DFT results

Within PET-OMat-S (machine-learned potential), Al2BP3 in P3m1 (+2% uniaxial strain along [0001]) is found to have a strain energy per atom of 4.205 meV per atom and a uniaxial stress σ (positive in tension) of 3.835 GPa. Within GGA-PBEsol, wurtzite zinc monoxide (-2.25% biaxial strain in the (10-10) plane) is found to have a strain energy per atom of 6.714 meV per atom and a mean in-plane stress σ∥ (positive = tensile) of -3.996 GPa. Cl5Fr2NbSe in I4mm (-1.5% uniaxial strain along [001]) was studied in GGA-PBEsol, where its strain energy per atom equals 0.224 meV per atom and its uniaxial stress σ (positive in tension) equals -0.163 GPa. Within GFN1-xTB (tight binding), B5N3PAs in Imm2 (+3% biaxial strain in the (100) plane) is found to have a strain energy per atom of 28.41 meV per atom and a mean in-plane stress σ∥ (positive = tensile) of 17.13 GPa. Within LDA, PbSnSeTe in Amm2 (-1% biaxial strain in the (010) plane) is found to have a strain energy per atom of 1.257 meV per atom and a mean in-plane stress σ∥ (positive = tensile) of -0.717 GPa. CrVO4-type indium orthovanadate (+0.75% shear strain between [010] and [001]) was studied in r²SCAN, where its strain energy per atom equals 0.117 meV per atom and its shear stress τ equals 0.367 GPa. ordered Cd0.2Hg0.4Zn0.4Se in R3m (+3.6% biaxial strain in the (0001) plane) was studied in PET-OMAD-S (machine-learned potential), where its strain energy per atom equals 18.11 meV per atom and its mean in-plane stress σ∥ (positive = tensile) equals 3.023 GPa. Within GGA-PBEsol, CsKBrI in R3m (+2% uniaxial strain along [0001]) is found to have a strain energy per atom of 0.558 meV per atom and a uniaxial stress σ (positive in tension) of 0.206 GPa. Within r2SCAN+SOC, Si4C3Ge in Pmm2 (+2% biaxial strain in the (001) plane) (remark: doubtful) is found to have a strain energy per atom of 8.951 meV per atom. La4O8Pd3 in I4/mmm (-0.8% biaxial strain in the (001) plane) was studied in MACE-MPA-0 (machine-learned potential), where its strain energy per atom equals 2.170 meV per atom and its mean in-plane stress σ∥ (positive = tensile) equals -2.913 GPa. Within rVV10, Hf2PtSe3Te3 in Cm (-3% uniaxial strain along [010]) is found to have a strain energy per atom of 7.074 meV per atom and a uniaxial stress σ (positive in tension) of -2.740 GPa. Within Stillinger-Weber (force field), ZnS (zinc monosulfide) in P3m1 (-1% biaxial strain in the (10-10) plane) is found to have a strain energy per atom of 1.288 meV per atom and a mean in-plane stress σ∥ (positive = tensile) of -1.099 GPa. Within LDA, AuGaSe2 in P42/m (+1% biaxial strain in the (110) plane) is found to have a strain energy per atom of 0.656 meV per atom and a mean in-plane stress σ∥ (positive = tensile) of 0.460 GPa. Within r2SCAN+D3(BJ), Sr2SnO4 in Cmce (-3% biaxial strain in the (100) plane) is found to have a strain energy per atom of 22.65 meV per atom and a mean in-plane stress σ∥ (positive = tensile) of -8.573 GPa. Within GGA-PBEsol, YNbO4 (yttrium orthoniobate) in I41/amd (+4.5% shear strain between [100] and [001]) is found to have a strain energy per atom of 2.744 meV per atom and a shear stress τ of 1.342 GPa. AgScSe2 in R3m (+3% uniaxial strain along [0001], other dimensions held) was studied in r²SCAN, where its strain energy per atom equals 8.179 meV per atom and its uniaxial stress σ (positive in tension) equals 3.566 GPa. Within GFN1-xTB (tight binding), rock-salt GaN in Fm-3m (+2% uniaxial strain along [001]) is found to have a strain energy per atom of 2.341 meV per atom and a uniaxial stress σ (positive in tension) of 3.312 GPa. Within SCAN, Si in Ia-3 (-2.4% biaxial strain in the (001) plane, other dimensions held) is found to have a strain energy per atom of 16.62 meV per atom and a mean in-plane stress σ∥ (positive = tensile) of -6.126 GPa. Within r2SCAN+D4, cinnabar (mercury(II) sulfide) in P3221 (-4.5% biaxial strain in the (10-10) plane) is found to have a strain energy per atom of 15.91 meV per atom and a mean in-plane stress σ∥ (positive = tensile) of -2.466 GPa. NaMg2AlS4 in I-42m (-2.4% biaxial strain in the (100) plane) was studied in PET-OMat-S (machine-learned potential), where its strain energy per atom equals 4.969 meV per atom and its mean in-plane stress σ∥ (positive = tensile) equals -1.438 GPa. Within PET-OMAD-S (machine-learned potential), half-Heusler GeHfPt in F-43m (+0.8% biaxial strain in the (111) plane) is found to have a strain energy per atom of 2.076 meV per atom and a mean in-plane stress σ∥ (positive = tensile) of 2.164 GPa. Pd3Zn in Pm-3m (-1.5% biaxial strain in the (001) plane) was studied in PET-OMAD-S (machine-learned potential), where its strain energy per atom equals 1.398 meV per atom and its mean in-plane stress σ∥ (positive = tensile) equals -1.071 GPa. Within r²SCAN, wurtzite AlP in P63mc (-1% biaxial strain in the (0001) plane) is found to have a strain energy per atom of 2.663 meV per atom and a mean in-plane stress σ∥ (positive = tensile) of -2.131 GPa. Mg3STe2 in Cc (+1.5% biaxial strain in the (001) plane, other dimensions held) was studied in PET-MAD-S 1.6 (machine-learned potential), where its strain energy per atom equals 4.004 meV per atom and its mean in-plane stress σ∥ (positive = tensile) equals 1.410 GPa.